Simulation summary

Within HSE06, as a correction to r2SCAN+rVV10, the (100) CdBrCl surface (Pnma, orthorhombic) is found to have an ionization energy I from DFT-HSE06 of 8.20 eV and a depth of the HSE06 conduction band edge below the vacuum level at the most stable surface of 4.41 eV.